First-principles data

## lanthanum osmium iron boride (La$_3$Os$_4$Fe$_4$B$_6$) in Fmm2
SevenNet-0 (machine-learned potential) results
lowest optical phonon at the zone centre (negative if imaginary): 59.36 cm⁻¹

## BaSrCd4Si4 in Cm
PET-OMat-S (machine-learned potential) results
lowest optical phonon at the zone centre (negative if imaginary): 53.37 cm⁻¹

## Cu$_2$PdSn intermetallic in Fm-3m
SevenNet-l3i5 (machine-learned potential) results
lowest optical phonon at the zone centre (negative if imaginary): 78.64 cm⁻¹

## Mn3Ir3Sn2 in P4mm
PET-OMat-S (machine-learned potential) results
lowest optical phonon at the zone centre (negative if imaginary): 67.28 cm⁻¹